DFT results

At the DFT-LDA level, orthorhombic AgTlSTe (I2₁2₁2₁, orthorhombic) (remark: doubtful: it includes the strain energy of another functional's geometry) shows a formation energy from the elements of -0.08 eV per atom.
At the PET-MAD-S 1.6 (machine-learned potential) level, trigonal CsTlHfF₆ (P312, trigonal) shows an average volume per atom of 23.4 Å³/atom.